{"compound": "TlAgF6", "space_group": "#2", "method": "DFT-r2SCAN", "crystal density [g/cm³]": 6.78, "energy relative to the most stable decomposition products [meV per atom]": 38, "cohesive energy [eV per atom]": 2.82}
{"compound": "NaLuMnSc2F12", "space_group": "#143", "method": "DFT-r2SCAN", "crystal density [g/cm³]": 4.98, "energy relative to the most stable decomposition products [meV per atom]": 38, "cohesive energy [eV per atom]": 5.47}